Calculated properties

4H-carborundum, defect pair of substitutional Mg on the Si site and substitutional As on the Si site, 4H polytype, charge +1, spin 1, on the hexagonal site of Si and the quasi-cubic site of Si, about Cs symmetry, nucleus: C with 3 Si at 1.85 to 1.86 Å and 1 Mg at 2.13 Å, with the most spin
functional: DFT-HSE06
isotropic ¹³C hyperfine coupling a: 20.9 MHz
axial ¹³C hyperfine coupling b (A∥ = a + 2b): 24.0 MHz
net spin on the atom (in its Voronoi cell): 0.510 electrons
net s spin on the atom (in its PAW sphere): 0.015 electrons
net p spin on the atom (in its PAW sphere): 0.274 electrons

β-ZrF4(100) with one added ZrF4 unit, ligand transfer F* + BCl3 → Cl* + BFCl2, which hands Cl to the added Zr atom (originally bonded to 6 F), 1.54 nm² cell
functional: ωB97M-V//r2SCAN+rVV10
remark: not checked against measurements
adsorption energy before reaction (negative if bound): -0.65 eV
reaction energy (from the separated reactants to the separated products): -0.33 eV
reaction energy (from the separated reactants to the adsorbed products, before desorption): -0.62 eV
desorption energy of the gaseous product: 0.29 eV

HfSiO4 (I41/amd), Ti on Hf's site next to Y on Hf's site, charge -1, atom: O with 1 Si at 1.61 Å, 1 Ti at 2.09 Å and 1 Y at 2.22 Å, 2.1 Å from the defect
functional: HSE06 ΔSCF on r2SCAN geometries
remark: such values missed their lab check
core-level O 1s binding-energy shift (relative to the perfect crystal): -0.73 eV

amorphous indium gallium oxide with an atomic In:Ga ratio of 1:1, Ga atom (bonded to 4 O; 3.96 Å from the defect) at an O vacancy (charge 0; the missing O was bonded to 1 In and 2 Ga; nearest metals In at 1.5 Å, Ga at 1.8 Å, Ga at 2.5 Å, Ga at 3.0 Å and Ga at 3.6 Å)
functional: DFT-r2SCAN
remark: such values missed their lab check; a learned potential made the glass
quadrupole coupling C_Q of ⁷¹Ga: -9.4 MHz
field-gradient asymmetry η: 0.86